AlGaSe₃ (space group #12), 2D form, number of layers: 1 by MACE-MPA-0+D3(BJ) (machine-learned potential) => cleavage energy E_cl 0.34 J/m2
scandium monotelluride (space group #194), scandium-site tantalum, 1-in-16 replacement by GGA-PBEsol => average DOS within approximately ±0.4 eV of the Fermi level 0.682 states/eV per atom
Mg2Al3GaS4Se4 (space group P1) by r²SCAN => conduction-band effective mass 0.32 m0
1T-platinum(IV) sulfide by BEEF-vdW (remark: doubtful: it relaxed to a cell whose proportions differ from the given one's by over 8%) => theoretical largest spacing between adjacent energy levels near the Fermi level 1.234 eV, theoretical E_LUMO − E_HOMO 1.234 eV; vs expt.: band gap 0.95 eV (layer-type structure)
AuPt (space group #129) by r²SCAN => average DOS within approximately ±0.4 eV of the Fermi level 0.804 states/eV per atom
Co₃NiSi₄Zr₄ (space group #6) by r²SCAN => average distance from Co to its 4 nearest neighbors 2.369 angstrom, average distance from Ni to its 4 nearest neighbors 2.395 angstrom
AsCa(101̄0) surface (space group #189), 11.3 Å thick layer by LDA => average DOS within approximately ±0.2 eV of the Fermi level 0.256 states/eV per atom
Al₃Ni₂Pt(101̄0) surface (space group #164), 7.2 Å thick layer by MACE-MPA-0 (machine-learned potential) => specific surface energy 1.53 J/m2
Ge₃MoSi₃W₂(1 1 0) surface (space group #107), 9.2 Å thick layer by GGA-PBEsol => average nearest-neighbor distance 2.538 angstrom, film thickness t from the outermost nuclear positions 7.400 angstrom, shortest interatomic distance 2.481 angstrom
rubidium tetracyanoborate (space group #88), neutral carbon-on-boron antisite, vs. pure elements, 40 atoms/cell by GGA-PBEsol => energy of formation 4.82 eV
Co₃Fe₅NiPd(1 1 0) surface (space group #99), 7.6 Å thick layer by r²SCAN => magnetization M 2.18 μB per atom
Sc4BiTe3 (space group I4/mmm) by r²SCAN => average DOS within approximately ±0.4 eV of the Fermi level 0.706 states/eV per atom